compound & space group & functional & net spin moment [μ_B/atom] \\
\hline
Ag1 Br6 K1 Np1 & P$\bar{3}$1c & r2SCAN+rVV10 & 0.3 \\
Ti5AlTe2 & I4/mcm & DFT (r2SCAN) & 0.1 \\